alpha-LaC2(110), 14.0 Å thick film; PBE; DOS within ~0.2 eV of E_F: 0.329 states/eV per atom
vanadium niobium oxide VNbO4 (#4), Vac_Nb^0, calculated in a cell of 36 atoms; HSE06; cell spin magnetic moment: 7 μ_B; maximum atom-resolved spin moment: 1.335 μ_B
In2CTe (#160); PBE; ΔH_f: 0.46 eV per atom
rutile GeO2 (P42/mnm), neutral O vacancy, 24-atom cell, O-rich; PBEsol+D3(BJ) (remark: doubtful: it includes the strain energy of another functional's geometry); ΔE_f: 4.85 eV
strontium titanium ruthenium oxide Sr2TiRuO6 (#123), H_O (next to 2 Ru), on 1 of 24 sublattice sites; TPSS; DOS within ~0.4 eV of E_F: 0.414 states/eV per atom
InBi intermetallic (#194), (10-10)-oriented surface, 7.2 Å thick film; PBEsol; average nearest-neighbor distance ⟨d_NN⟩: 3.095 Å; film thickness t from the outermost nuclear positions: 5.654 Å; shortest interatomic distance: 3.075 Å
CuZn intermetallic (#166), (10-10)-oriented surface, 6.0 Å thick film; MACE-MPA-0 (machine-learned potential); specific surface energy: 0.97 J m-2
M-type LuTaO4 (C2/c), (010) surface, 5.4 Å film; HSE06@PBE; VBM depth below vacuum: 8.43 eV
Mo3S4Se2, I substituting for S (site 3 of 4) in a sheet, 1 in 12; r²SCAN+D3(BJ) (remark: doubtful); VBM depth below vacuum: 4.28 eV
barium cadmium arsenide Ba2CdAs2 (#36), (100)-oriented surface, 4.6 Å thick film; PET-MAD-S 1.6 (machine-learned potential); specific surface energy: 0.60 J m-2
Na4MgAu (I422); BLYP; DOS within ~0.4 eV of E_F: 0.372 states/eV per atom
rhombohedral Al4C3; r2SCAN; calculated largest E_g near the Fermi energy: 1.689 eV; calculated electronic gap between occupied and empty levels: 1.689 eV; vs measured: band gap 2.0 eV (approximate value)
Te-I; PW91 (remark: doubtful: the gap is so narrow that the bands may be crossed or inverted); calculated band gap E_g: 0.10 eV; vs measured: band gap 0.34 eV (300 K)
β-CoGa(110), 4.1 Å thick film; PBE; calculated band gap E_g: 0.00 eV
aluminum gallium carbide Al5Ga7C3 (#1); PBEsol (remark: doubtful: it includes the strain energy of another functional's geometry); energy of mixing ΔE_mix (reference states: Ga4C and Al4C, both in space group R-3m): -12.45 meV atom⁻¹
potassium rubidium tin oxide KRbSn2O3 (#166), V_Rb^0, 28-atom supercell, referenced to the pure elements; PBE; ΔE_f: 2.44 eV
Al2GaNP2 (P3m1), (11-20) surface, 3.6 Å film; PBEsol; calculated band gap E_g: 1.81 eV
calcium copper oxide Ca2CuO3, thin film exposing the (001) face, around 12 angstroms thick, outermost calcium swapped out for magnesium; PBE+D3(BJ); work function φ: 3.98 eV
ordered Zr0.5Ti0.5PCl, Ga_Ti in a sheet, on 1 of 6 sublattice sites; PBEsol; cell spin magnetic moment: 1 μ_B; maximum atom-resolved spin moment: 0.099 μ_B
PdAu3 intermetallic (#139); PBEsol; DOS within ~0.4 eV of E_F: 0.328 states/eV per atom
ordered Ga0.2Al0.8As0.8P0.2 (#82); PBE+D3(BJ); harmonic average of the effective mass of holes over crystal directions: 0.238 m_0
Sb4SeTe5 (Cm), (010) surface, 4.2 Å film; PBEsol; average nearest-neighbor distance ⟨d_NN⟩: 2.722 Å; film thickness t from the outermost nuclear positions: 4.282 Å; shortest interatomic distance: 2.576 Å
VPBr (#156); PBE+D3(BJ); magnetization M: 0.33 Bohr magnetons per atom
lithium rhodium hydride Li4RhH4 (#87), Ir_Rh, on 1 of 4 sublattice sites; r2SCAN (remark: doubtful: it includes the strain energy of another functional's geometry); energy of substitution: -0.05 eV